DFT results

According to r²SCAN+rVV10, the added Zn atom (originally bonded to 5 F) on ZnF₂(110) with a single extra ZnF₂ formula unit (1.65 nm² cell) has a Bader charge of the Zn atom of 1.50 e and a length of the Zn atom's shortest bond to the surface of 1.90 Å.

At the r²SCAN+rVV10 level, interstitial Zn (Znᵢ) in rhombohedral antimony(III) telluride shows a Bader charge of the Zn atom (defect charge +2) of 0.55 e.

According to DFT-r2SCAN, interstitial Zn (Znᵢ) in α-silicon nitride (remark: the guest may have taken a host atom's site) has a Bader charge of the Zn atom (defect charge -3) of 1.16 e and a Bader charge of the Zn atom (defect charge -4) of 1.05 e.

At the DFT-r2SCAN level, Zn substituting for Ta (Zn_Ta) in ferroelectric SBT (remark: this charge state isn't settled) shows a Bader charge of the Zn atom (defect charge +2) of 1.40 e, a Bader charge of the Zn atom (defect charge +1) of 1.40 e, a Bader charge of the Zn atom (defect charge 0) of 1.40 e and a Bader charge of the Zn atom (defect charge -3) of 1.41 e.

According to DFT-r2SCAN, Zn substituting for Zr (Zn_Zr) in HZO (P1̄, triclinic) (an ordered alloy) has a Bader charge of the Zn atom (defect charge 0) of 1.41 e and a Bader charge of the Zn atom (defect charge -2) of 1.40 e.

According to DFT-r2SCAN, Zn substituting for Ge (Zn_Ge) in zinc-blende GeSi has a Bader charge of the Zn atom (defect charge 0) of 0.01 e, a Bader charge of the Zn atom (defect charge -1) of 0.02 e and a Bader charge of the Zn atom (defect charge -2) of -0.01 e.

At the DFT-r2SCAN level, Zn substituting for Ga (Zn_Ga) in β-gallium(III) oxide (on the 4i site with 4 O neighbours at a mean 1.85 Å) shows a Bader charge of the Zn atom (defect charge -1) of 1.32 e.

According to DFT-r2SCAN, interstitial Zn (Znᵢ) in Al₇BN₈ (Cm, monoclinic) (an ordered alloy) (remark: the guest may have taken a host atom's site) has a Bader charge of the Zn atom (defect charge +1) of 1.09 e.